Calculated properties

With r2SCAN+rVV10, we obtain for Ni2Cu2Al3 [I4mm] (+2.4% biaxial strain in the (001) plane) a volume per atom of 12.2 Å³ per atom.
Calculations on the Eu-Ni-Pb compound EuNiPb3 [I4mm] with PBEsol yield a volume per atom of 25.8 Å³ per atom.
With r2SCAN, we obtain for Ti2PtAl3 [Cmmm] (+4.5% shear strain between [100] and [010]) a mean NN distance of 2.685 Å, a shortest Pt–neighbor distance in the first coordination shell of 2.666 Å and a maximum distance from Pt to its first-shell neighbors of 2.830 Å.
Calculations on the Co-Pt compound Co5Pt6 [Immm] with r2SCAN yield a calculated Eg of 0.00 eV.
Calculations on C26H8I2F14N2O4 [P-1] with rVV10 yield a volume per atom of 11.6 Å³ per atom.
Calculations on La2Ni2SnSiC2 [P4mm] with r2SCAN yield a N(E) within ~0.2 eV of EF of 0.443 states/eV per atom, a G_Hill of 49.09 GPa, a Young's modulus (Voigt–Reuss–Hill average) of 128.8 GPa, an elastic modulus C11 of 169.3 GPa, an elastic modulus C12 of 82.37 GPa and an elastic modulus C13 of 85.04 GPa.
Calculations on the Ir-Ni compound Ir7Ni [Fm-3m] (+3% strain along [110], no Poisson relaxation) with PBEsol+DMFT yield a largest lasting magnetic moment of any d shell in the paramagnetic regime of 0.339 μB, a maximum short-time (τ = 0) d-shell moment of 1.043 μB and a mass enhancement m*/m of 1.199.
With HSE06, we obtain for Ba3MoO6 (barium molybdenum oxide) [C2/m] (applied [100]–[010] shear of +6.75%) (remark: doubtful) a CBM effective mass of 0.82 m_e.
With r2SCAN+D3(BJ), we obtain for skippenite (Bi2Se2Te) [R-3m] (+3.6% uniaxial strain parallel to [0001]) an absorption edge at α = 10 μm⁻¹ of 1.562 eV, an optical reflectance for 589 nm light of 56.05 %, a RI at 589 nm of 5.851, an extinction coefficient at 589 nm of 2.513, a RI at 193 nm of 1.000 and an extinction coefficient at 193 nm of 1.543.
Calculations on La5LuSb6 (lanthanum lutetium antimonide) [C2/m] with r2SCAN yield a formation enthalpy of -1.47 eV/atom.
Calculations on Cu6BiSbSe8 [Amm2] (biaxially strained by +2.4% in the (001) plane) with PBEsol yield a volume per atom of 22.9 Å³ per atom.
Calculations on Ag2Ga2SSe3 [P1] (P1 order with 58% unlike pairs) with HSE06 yield a calculated Eg of 0.46 eV.